First-principles data

The (010) surface of SrBiVO5 [P-1] was studied in r²SCAN+rVV10, where its surface energy equals 0.7 J/m2.

Within r²SCAN+rVV10, a tetragonal Sm2BiO2(1 0 2) slab [I4/mmm] is found to have a surface energy of 1.0 J/m2.

Within r²SCAN+rVV10, an orthorhombic Ba2In5P5(1 0 0) slab [Pnma] is found to have a surface energy of 0.8 J/m2.

Within DFT (r2SCAN), the (001) surface of Ir8As23Se [Pm] is found to have a surface energy of 1.1 J/m2.

a hexagonal ordered Hf0.5Zr0.5AuGa(10-11) slab [P-6m2] was studied in DFT (r2SCAN), where its surface energy equals 1.8 J/m2.

a hexagonal YCuSn(0001) slab [P63mc] was studied in DFT (r2SCAN), where its surface energy equals 1.5 J/m2.

Within DFT (r2SCAN), a hexagonal InTi4N3(10-12) slab [P63/mmc] is found to have a surface energy of 1.9 J/m2.

a cubic Ca3Ir4Ge4(3 1 0) slab [I-43m] was studied in DFT (PBEsol) (remark: perhaps lowered by a distortion), where its surface energy equals 1.4 J/m2.

a hexagonal ScPdZn(11-21) slab [P-62m] was studied in DFT (r2SCAN), where its surface energy equals 1.3 J/m2.

Within DFT (r2SCAN), a trigonal Hf6CN(2-1-12) slab [P-31c] is found to have a surface energy of 2.1 J/m2.

a tetragonal Cr2B(1 1 1) slab [I4/mcm] (spin-restricted) was studied in DFT (r2SCAN), where its surface energy equals 3.9 J/m2.

a rhombohedral MnBe2Si(11-20) slab [R3m] was studied in DFT (PBEsol), where its surface energy equals 1.5 J/m2.

an orthorhombic Dy3InSe2(1 0 3) slab [Immm] was studied in r²SCAN+rVV10, where its surface energy equals 0.9 J/m2.

an orthorhombic BaPdBi(2 1 0) slab [Pnma] was studied in DFT (PBEsol), where its surface energy equals 0.6 J/m2.

Within DFT (r2SCAN), a rhombohedral Ta2Mo5(11-26) slab [R-3m] is found to have a surface energy of 3.5 J/m2.

Within r²SCAN+rVV10, a triclinic TiSn15H64(1 -1 0) slab [P1] is found to have a surface energy of 0.1 J/m2.